First-principles data

Formula	Space group	Case	Theory	Remark	Result
(10-11) rhombohedral GeSi5 surface	No. 155	11.1 Å film with H-terminated surfaces	HSE06	-	valence band maximum below the vacuum level 5.02 eV
Ca2Ir2Al	Immm	-	MS1	-	near-Fermi-level density of states (DOS, window half-width ≈ 0.4 eV) 0.474 states/eV per atom
Sc5CoAg4	P4/mmm	(110) surface, 9.2 Å film	HSE06	doubtful: it includes the strain energy of another functional's geometry	surface energy 1.30 J/m^2
tin telluride SnTe5	-	(100) slab, ca. 11 Å thick, outermost tellurium exchanged for sulfur	HSEsol+SOC	-	near-Fermi-level density of states (DOS, window half-width ≈ 0.2 eV) 0.343 states/eV per atom
monoclinic rubidium lanthanum bismuth selenide Rb2LaBiSe4	No. 10	-	HSE06	-	computed widest gap in the density of states around E_F 2.345 eV; computed occupied-unoccupied gap 2.345 eV
triclinic strontium copper oxide SrCuO4	No. 2	-	HLE16	doubtful	orientationally averaged effective hole mass (harmonic average) 3.954 m_e
(100) orthorhombic cesium rubidium iodide CsRb4I5 surface	No. 71	film thickness 7.8 Å	HISS+SOC	-	EA 1.57 eV
SrAs2Se3S	P1	-	HSE06	-	computed E_g 1.85 eV
B11 TiCu	-	Ta at the Ti position (TaTi), 1 of 16 replaced	HSE06	-	near-Fermi-level density of states (DOS, window half-width ≈ 0.4 eV) 0.415 states/eV per atom
monoclinic YLuGe2O7	No. 5	neutral O vacancy (VO) (site 2 of 4), periodic cell with 33 atoms	HSE06	-	computed widest gap in the density of states around E_F 4.476 eV; computed occupied-unoccupied gap 4.476 eV
layered hexagonal MgMoN2	-	Mn at the Mg position (MnMg), 12.5% Mn doping	r2SCAN	-	computed widest gap in the density of states around E_F 0.807 eV; computed occupied-unoccupied gap 0.807 eV
orthorhombic Al2In2PAsSb2	No. 38	-	PET-OMat-S (machine-learned potential)	-	mean atomic volume 28.8 Å^3/atom